Calculated properties

PBEsol, quasi-harmonic to first order run on NaSnAs (P63mc, No. 186) finished: α_L (directional mean, 300 K, PBEsol) = 18.9 ×10⁻⁶ K⁻¹, PBEsol Grüneisen parameter γ at 300 K = 1.06
PBEsol, quasi-harmonic to first order run on Yb2InGe2 (P4/mbm, No. 127) finished: α_L (directional mean, 300 K, PBEsol) = 18.0 ×10⁻⁶ K⁻¹, PBEsol Grüneisen parameter γ at 300 K = 1.76, PBEsol temperature derivative of pressure at constant volume at 300 K = 3.33 MPa/K
PBEsol, quasi-harmonic to first order run on Ni3ZnN (Pm-3m) finished: α_L (directional mean, 300 K, PBEsol) = 10.2 ×10⁻⁶ K⁻¹, average α_L (PBEsol, 300–1000 K) = 11.5 ×10⁻⁶ K⁻¹, PBEsol Grüneisen parameter γ at 300 K = 1.87
PBEsol, quasi-harmonic to first order run on TbTl7 (Fm-3m, No. 225) finished: α_L (directional mean, 300 K, PBEsol) = 25.0 ×10⁻⁶ K⁻¹, PBEsol Grüneisen parameter γ at 300 K = 2.24, PBEsol temperature derivative of pressure at constant volume at 300 K = 3.44 MPa/K
PBEsol, quasi-harmonic to first order run on MoMnB2 (Amm2, No. 38) finished: α_L (directional mean, 300 K, PBEsol) = 5.1 ×10⁻⁶ K⁻¹, average α_L (PBEsol, 300–1000 K) = 6.4 ×10⁻⁶ K⁻¹, PBEsol Grüneisen parameter γ at 300 K = 1.33, PBEsol temperature derivative of pressure at constant volume at 300 K = 4.33 MPa/K
PBEsol, quasi-harmonic to first order run on GdCo2RhB2 (Cmmm) finished: α_L (directional mean, 300 K, PBEsol) = 7.7 ×10⁻⁶ K⁻¹, average α_L (PBEsol, 300–1000 K) = 8.9 ×10⁻⁶ K⁻¹, PBEsol Grüneisen parameter γ at 300 K = 1.63, PBEsol temperature derivative of pressure at constant volume at 300 K = 5.05 MPa/K
PBEsol, quasi-harmonic to first order run on Zr5Bi3As (P63/mcm, No. 193) finished: α_L (directional mean, 300 K, PBEsol) = 11.8 ×10⁻⁶ K⁻¹, average α_L (PBEsol, 300–1000 K) = 12.3 ×10⁻⁶ K⁻¹, PBEsol Grüneisen parameter γ at 300 K = 2.00, PBEsol temperature derivative of pressure at constant volume at 300 K = 3.71 MPa/K
PBEsol, quasi-harmonic to first order run on ZrTcSi (P-62m, No. 189) finished: α_L (directional mean, 300 K, PBEsol) = 6.2 ×10⁻⁶ K⁻¹, average α_L (PBEsol, 300–1000 K) = 6.8 ×10⁻⁶ K⁻¹, PBEsol Grüneisen parameter γ at 300 K = 1.62
PBEsol, quasi-harmonic to first order run on ErZn2Ga2 (I4/mmm, No. 139) finished: α_L (directional mean, 300 K, PBEsol) = 15.8 ×10⁻⁶ K⁻¹, average α_L (PBEsol, 300–1000 K) = 16.3 ×10⁻⁶ K⁻¹, PBEsol Grüneisen parameter γ at 300 K = 1.83, PBEsol temperature derivative of pressure at constant volume at 300 K = 4.21 MPa/K
PBEsol, quasi-harmonic to first order run on BeAlB (F-43m, No. 216) finished: α_L (directional mean, 300 K, PBEsol) = 8.9 ×10⁻⁶ K⁻¹, average α_L (PBEsol, 300–1000 K) = 11.7 ×10⁻⁶ K⁻¹, PBEsol Grüneisen parameter γ at 300 K = 1.34
PBEsol, quasi-harmonic to first order run on LiSnSb (R3m, No. 160) finished: α_L (directional mean, 300 K, PBEsol) = 28.7 ×10⁻⁶ K⁻¹, PBEsol Grüneisen parameter γ at 300 K = 1.34, PBEsol temperature derivative of pressure at constant volume at 300 K = 2.10 MPa/K
PBEsol, quasi-harmonic to first order run on NaDyPb2 (P4/mmm, No. 123) finished: α_L (directional mean, 300 K, PBEsol) = 24.9 ×10⁻⁶ K⁻¹, PBEsol Grüneisen parameter γ at 300 K = 1.70, PBEsol temperature derivative of pressure at constant volume at 300 K = 2.55 MPa/K